| formula | symmetry | system | method | calculated energy gap [eV] |
|---|---|---|---|---|
| potassium uranate (K<sub>2</sub>UO<sub>4</sub>) | I4/mmm, No. 139 | (001) face, 13.2 Å film | HSE06 | 4.00 |
| ScNi2Ge3 | I4/mmm | (101) surface, 7.7 Å film | HISS | 0.00 |
| BaMgAg(100) | P4/nmm, No. 129 | 11.7 Å film | HSE06 | 0.00 |
| antiperovskite Ba3SnO | Pm-3m | - | HSEsol | 0.00 |